First-principles data

methylated a-SiO2 (SiOCH model) with 2.8 Si-CH3 and 1.4 OH per nm², reaction Hthd → thd* + H* (by O-H scission, opening one of the surface's Si-O bonds; Hthd = 2,2,6,6-tetramethyl-3,5-heptanedione (enol)), 1.45 nm² periodic slab, gas held at 10 Pa
functional: transition-state theory on HSE06-D3(BJ)//r2SCAN+rVV10
remark: r2SCAN+rVV10 missed its lab check on sticking probabilities; one patch of a glass that a learned potential made; the slab may have a lower form; with estimated vibrations
log10 of the surface reaction rate constant relative to the adsorbed state, k in s⁻¹, T = 250 °C: -4.7

clean (110) facet of W, reaction [C2H3O2]* + Mo(NtBu)2(NMe2)2 → NMe2* + [C2H3O2]Mo(NtBu)2(NMe2)* (Mo(NtBu)2(NMe2)2 = bis(tert-butylimido)bis(dimethylamido)molybdenum) at a full inhibitor layer of acetic acid (bound by AcOH → C2H3O2* + ½ H2; 7.4 per nm²), 1.48 nm² periodic slab, gas held at 10 Pa
functional: transition-state theory on rev-vdW-DF2//r2SCAN+rVV10
remark: not checked against measurements; from a constrained structure, not a true saddle; with estimated vibrations
log10 of the surface reaction rate constant relative to the adsorbed state, k in s⁻¹, T = 250 °C: -60.6

amorphous HfO2 with 6.7 OH per nm², reaction O-[C4H12NSi]* + HfCp2Me2 → O-Hf(C5H5)2Me* + [C4H12NSi]Me (HfCp2Me2 = bis(cyclopentadienyl)dimethylhafnium) at a full inhibitor layer of bis(dimethylamino)dimethylsilane (bound by SiMe2(NMe2)2 + H* → SiC4H12N* + C2H7N; 1.7 per nm²), 1.19 nm² cell, gas at 10 Pa
functional: transition-state theory on optB88-vdW//r2SCAN+rVV10
remark: not checked against measurements; a higher saddle may lie on the way; from a constrained structure, not a true saddle; one patch of a glass that a learned potential made; with estimated vibrations
log10 of the surface reaction rate constant relative to the adsorbed state, k in s⁻¹, T = 250 °C: -21.1

amorphous Al2O3 surface with an OH density of 7.2 nm⁻², reaction O-H* + MoCl5 → O-MoCl4* + HCl at a full inhibitor layer of butylsilane (bound by SiH3(nBu) + H* → SiC4H11* + H2; 2.7 per nm²), 1.11 nm² periodic slab, gas held at 10 Pa
functional: transition-state theory on optB88-vdW//r2SCAN+rVV10
remark: not checked against measurements; an unconfirmed saddle; one patch of a glass that a learned potential made; the slab has a lower form; with estimated vibrations
log10 of the surface reaction rate constant relative to the adsorbed state, k in s⁻¹, T = 400 °C: 3.3

bare TiN(100) slab, reaction Mo(PhEt)2 → Mo(PhEt)* + PhEt* (Mo(PhEt)2 = bis(ethylbenzene)molybdenum) at a full inhibitor layer of bis(dimethylamino)dimethylsilane (bound by SiMe2(NMe2)2 → SiC4H12N* + C2H6N*; 1.1 per nm²), 1.78 nm² periodic slab, gas held at 10 Pa
functional: transition-state theory on rev-vdW-DF2//r2SCAN+rVV10
remark: not checked against measurements; from a constrained structure, not a true saddle; with estimated vibrations
log10 of the surface reaction rate constant relative to the adsorbed state, k in s⁻¹, T = 250 °C: -31.2

non-crystalline Si3N4 with 4.3 surface NH2 and 4.3 surface NH per square nanometer, reaction Mo(cht)(CO)3 → Mo(cht)(CO)2* + CO (Mo(cht)(CO)3 = tricarbonyl(cycloheptatriene)molybdenum) at a full inhibitor layer of acetic acid (bound by AcOH + NH2* → C2H3O2* + NH3; 4.3 per nm²), less one molecule per cell,, 1.16 nm² periodic slab, gas held at 10 Pa
functional: transition-state theory on optB88-vdW//r2SCAN+rVV10
remark: not checked against measurements; its edge-sharing tetrahedra may be unusually reactive; one patch of a glass that a learned potential made; the slab has a lower form; with estimated vibrations
log10 of the surface reaction rate constant relative to the adsorbed state, k in s⁻¹, T = 250 °C: -3.7

clean (0001) facet of Ru, reaction Ru(dmbd)(CO)3 → C9H9O3Ru* + H* (by C-H scission; Ru(dmbd)(CO)3 = tricarbonyl(2,3-dimethylbutadiene)ruthenium) at a full inhibitor layer of 3-hexyne (bound by hexyne → C6H9* + ½ H2; 3.2 per nm²), 1.57 nm² periodic slab, gas held at 10 Pa
functional: transition-state theory on rev-vdW-DF2//r2SCAN+rVV10
remark: not checked against measurements; the inhibitors move aside, over an unknown barrier; with estimated vibrations
log10 of the surface reaction rate constant relative to the adsorbed state, k in s⁻¹, T = 250 °C: -8.5